First-principles data

At the HISS level, Mo substituting for Hf (site 1 of 2) in CaHf4S8 (R-3m) (1 in 8) (remark: doubtful) shows a net spin moment of the cell of 2.003 μB and a largest spin moment on one atom of 1.894 μB.

According to DFT (LDA), a P dopant on a S site (P_S) in RbSO₄F (P1̄) (doped with 25% phosphorus) has a net spin moment of the cell of 1 μB and a largest spin moment on one atom of 0.380 μB.

According to MVS, an As dopant on a Ni site (As_Ni) (site 2 of 2) in alpha-nickel molybdate (1/4 substitution) (remark: doubtful: the moment doesn't fit the electron count, so bands are partly filled on this k-mesh) has a net spin moment of the cell of 6.12 μB and a largest spin moment on one atom of 1.661 μB.

According to vdW-DF-cx, a neutral Al self-interstitial (Alᵢ) in AlGa₆YN₈ (P4̄2m) (32 atoms/cell) has a net spin moment of the cell of 0.946 μB and a largest spin moment on one atom of 0.290 μB.

At the HISS level, Co substituting for Ni in GdNi2O4 (I41/a) (1 in 8) shows a net spin moment of the cell of 33 μB and a largest spin moment on one atom of 6.941 μB.

According to DFT (LDA), a neutral Sc antisite on the Hf site (Sc_Hf) (8-fold site) in NbHf₂ScO₈ (I4̄) (24 atoms/cell) (remark: doubtful: the moment doesn't fit the electron count, so bands are partly filled on this k-mesh) has a net spin moment of the cell of 0.802 μB and a largest spin moment on one atom of 0.085 μB.

According to DD-RSH-CAM, a Zr dopant on a La site (Zr_La) in TaLaBa₂O₆ (R3̄) (1/4 substitution) (remark: doubtful) has a net spin moment of the cell of 0.500 μB and a largest spin moment on one atom of 0.078 μB.

According to DFT-PBEsol, a neutral N self-interstitial (Nᵢ) in In₃N₂P (P1) (24 atoms/cell) (remark: doubtful: the moment doesn't fit the electron count, so bands are partly filled on this k-mesh) has a net spin moment of the cell of 1.222 μB and a largest spin moment on one atom of 0.255 μB.

According to DFT (LDA), Sb substituting for S (site 1 of 3) in In2S3 (I41/amd) (1 in 24) (remark: doubtful) has a net spin moment of the cell of 0.096 μB and a largest spin moment on one atom of 0.051 μB.

At the DFT-PBEsol level, a Mo dopant on a Nb site (Mo_Nb) in VNbO₅ (C2/m) (1/6 substitution) shows a net spin moment of the cell of 0.999 μB and a largest spin moment on one atom of 0.546 μB.

At the DFT-r2SCAN level, Ta substituting for Zn (site 2 of 8) in ZnS (P3m1) (1 in 24) (remark: doubtful: the moment doesn't fit the electron count, so bands are partly filled on this k-mesh) shows a net spin moment of the cell of 2.875 μB and a largest spin moment on one atom of 1.370 μB.

According to DFT-r2SCAN, a N dopant on an O site (N_O) (6-fold site) in BiSr₂RbO₅ (Immm) (1/20 substitution) has a net spin moment of the cell of 1 μB and a largest spin moment on one atom of 0.737 μB.